Calculations on MoO2Cl2 adsorbed on a full inhibitor layer of octylphosphonic acid (bound by OctPO3H2 + OH* → PC8H18O3* + H2O; 4.1 per nm²) on amorphous SiO2 film surface with an areal OH density of 4.1/nm² (cell footprint 1.45 nm²) with transition-state theory on HSE06-D3(BJ)//r²SCAN+rVV10 (remark: not checked against measurements; one patch of a glass that a learned potential made; the slab has a lower form; with estimated vibrations) yield a base-10 logarithm of the rate constant for desorption of the intact molecule in s⁻¹ at 250 °C of 12.2.

With rev-vdW-DF2//r²SCAN+rVV10, we obtain for the reaction Hf(NMe2)4 → HfC8H24N4(H)* (in which the surface's O-H bond parts, with what it took from the surface in brackets; Hf(NMe2)4 = tetrakis(dimethylamido)hafnium) at a full inhibitor layer of isopropanol (bound by iPrOH + OH* → C3H7O* + H2O; 5.0 per nm²), less one molecule per cell, on amorphous HfO2 film surface with an areal OH density of 6.7/nm² (cell footprint 1.19 nm²) (remark: not checked against measurements; one patch of a glass that a learned potential made) an apparent barrier (transition state vs. separated reactants) of 0.49 eV, an activation energy Ea referenced to the adsorbed state of 1.11 eV and a ΔE, separated reactants → adsorbed products of 0.38 eV.

Calculations on the reaction Si2Cl6 → SiCl3* + SiCl3* at a full inhibitor layer of butanethiol (bound by BuSH → C4H9S* + ½ H2; 5.6 per nm²), less one molecule per cell, on clean (100) surface of TiN (cell footprint 1.78 nm²) with optB88-vdW//r²SCAN+rVV10 (remark: not checked against measurements; from a constrained structure, not a true saddle; the reference layer relaxed to a lower form) yield an apparent barrier (transition state vs. separated reactants) of 2.83 eV, an activation energy Ea referenced to the adsorbed state of 3.46 eV and an inhibitor-induced shift in transition-state energy (inhibited minus uninhibited surface, each at its best site) of 5.39 eV.

Calculations on bis(N,N'-diisopropylacetamidinato)cobalt adsorbed on bare Cu(111) (1.48 nm² cell) with transition-state theory on r²SCAN+rVV10 (remark: a lower, reacted state exists; the adsorbed molecule has a nearly broken bond) yield an Arrhenius parameter Ea of molecular desorption at 250 °C of 2.02 eV, a log10(ν_des / s⁻¹) for desorption of the intact molecule at 250 °C of 23.2, a base-10 logarithm of the rate constant for desorption of the intact molecule in s⁻¹ at 150 °C of -0.9, a base-10 logarithm of the rate constant for desorption of the intact molecule in s⁻¹ at 250 °C of 3.7, a base-10 logarithm of the rate constant for desorption of the intact molecule in s⁻¹ at 350 °C of 6.8 and a base-10 logarithm of the rate constant for desorption of the intact molecule in s⁻¹ at 450 °C of 9.0.

With transition-state theory on r²SCAN+rVV10, we obtain for the reaction WF6 → WF5* + F* at a full inhibitor layer of acetic acid (bound by AcOH → C2H3O2* + ½ H2; 7.4 per nm²), less one molecule per cell, on bare tungsten(110) (10 Pa gas pressure, 1.48 nm² cell) (remark: not checked against measurements; from a constrained structure, not a true saddle; the adsorbed precursor is ionized, so this holds only at about one per cell; the inhibitors move aside, over an unknown barrier; the product can fall back, so it assumes a further step that takes 1 s; with estimated vibrations) a log10 of the net rate per site in s⁻¹ at 250 °C, ignoring competing reactions of -12.3, a log10 of the net rate per site in s⁻¹ at 400 °C, ignoring competing reactions of -12.4 and a log10 of the net rate per site in s⁻¹ at 550 °C, ignoring competing reactions of -12.4.

With transition-state theory on optB88-vdW//r²SCAN+rVV10, we obtain for the reaction MoO2Cl2 → MoOCl2* + O* at a full inhibitor layer of (dimethylamino)trimethylsilane (bound by SiMe3(NMe2) → SiC5H14N* + ½ H2; 0.9 per nm²) on bare (010) surface plane of NiSi (Pnma indexing, shortest cell edge along b) (10 Pa gas pressure, 1.13 nm² cell) (remark: not checked against measurements; from a constrained structure, not a true saddle; the slab has a lower form; with estimated vibrations) a base-10 logarithm of the reverse rate coefficient in s⁻¹ at 400 °C of 11.4 and a lg(rf / s⁻¹) per site, reverse reaction excluded, T = 400 °C of 4.2.

Calculations on the reaction [C8H17S]* + Hf(NMe2)4 → NMe2* + [C8H17S]Hf(NMe2)3 (Hf(NMe2)4 = tetrakis(dimethylamido)hafnium) at a full inhibitor layer of 1-octanethiol (bound by OctSH → C8H17S* + ½ H2; 5.7 per nm²), less one molecule per cell, on bare ruthenium(0001) (cell footprint 1.57 nm²) with optB88-vdW//r²SCAN+rVV10 (remark: not checked against measurements; from a constrained structure, not a true saddle; the reference layer relaxed to a lower form) yield an apparent barrier (transition state vs. separated reactants) of 4.13 eV and an activation energy Ea referenced to the adsorbed state of 4.97 eV.

With transition-state theory on HSE06-D3(BJ)//r²SCAN+rVV10, we obtain for the reaction Si-H* + MoF6 → Si-F* + MoHF5 on Si0.5Ge0.5(100)-2×1 surface with one hydrogen atom bonded to each end of every dimer (10 Pa gas pressure, 1.22 nm² cell) (remark: r2SCAN+rVV10 missed its lab check on sticking probabilities; one random arrangement of the alloy; the path was followed in a higher electronic state) a base-10 logarithm of the reverse rate coefficient in s⁻¹ at 250 °C of 6.0 and a decadic logarithm of the reaction probability per incident molecule at 250 °C of -7.9.

With transition-state theory on rev-vdW-DF2//r²SCAN+rVV10, we obtain for tricarbonyl(trimethylenemethane)ruthenium adsorbed on a full inhibitor layer of butanethiol (bound by BuSH + OH* → C4H9S* + H2O; 5.7 per nm²) on wurtzite-type CoO(0001) surface with a bridging OH coverage of 5.7 nm⁻² (model of the native oxide of Co) (10 Pa gas pressure, 1.40 nm² cell) (remark: not checked against measurements; this method nearly closes the oxide's gap; with estimated vibrations) a log₁₀ of the equilibrium fractional surface coverage of the undissociated molecule at 250 °C, reactions excluded of -11.4.

With transition-state theory on r²SCAN+rVV10, we obtain for the reaction [C8H19O3P]* + Mo(CO)6 → [C8H19O3P]Mo(CO)5* + CO at a full inhibitor layer of octylphosphonic acid (bound by OctPO3H2 → OctPO3H2*; 4.5 per nm²) on amorphous Al2O3 film surface with an areal OH density of 7.2/nm² (10 Pa gas pressure, 1.11 nm² cell) (remark: not checked against measurements; from a constrained structure, not a true saddle; one patch of a glass that a learned potential made; the final products' energy is unknown; the reference layer relaxed to a lower form; the slab has a lower form; with estimated vibrations) a log10 of the net rate per site in s⁻¹ at 150 °C, ignoring competing reactions of -54.2, a log10 of the net rate per site in s⁻¹ at 250 °C, ignoring competing reactions of -43.9 and a log10 of the net rate per site in s⁻¹ at 350 °C, ignoring competing reactions of -36.9.

Calculations on the reaction MoF6 → MoF4* + F* + F* at a full inhibitor layer of pyridine (bound by pyridine → C5H4N* + ½ H2; 4.6 per nm²), less one molecule per cell, on bare molybdenum(110) (10 Pa gas pressure, 1.54 nm² cell) with transition-state theory on rev-vdW-DF2//r²SCAN+rVV10 (remark: not checked against measurements; an unconfirmed saddle; the inhibitors move aside, over an unknown barrier; with estimated vibrations) yield a base-10 logarithm of the reverse rate coefficient in s⁻¹ at 400 °C of 7.8 and a lg(rf / s⁻¹) per site, reverse reaction excluded, T = 400 °C of 4.1.

With transition-state theory on optB88-vdW//r²SCAN+rVV10, we obtain for the reaction Ru(tmm)(CO)3 → Ru(tmm)(CO)2* + CO (Ru(tmm)(CO)3 = tricarbonyl(trimethylenemethane)ruthenium) at a full inhibitor layer of (dimethylamino)trimethylsilane (bound by SiMe3(NMe2) + H* → SiC3H9* + C2H7N; 2.8 per nm²) on hydroxylated w-ZnO(0001) with 5.6 bridging OH nm⁻² (10 Pa gas pressure, 1.44 nm² cell) (remark: not checked against measurements; a structure isn't fully relaxed; from a constrained structure, not a true saddle; the final products' energy is unknown; the polar slab has an unscreened field; with estimated vibrations) a log10 of the net rate per site in s⁻¹ at 150 °C, ignoring competing reactions of -36.6, a log10 of the net rate per site in s⁻¹ at 250 °C, ignoring competing reactions of -29.9 and a log10 of the net rate per site in s⁻¹ at 350 °C, ignoring competing reactions of -25.2.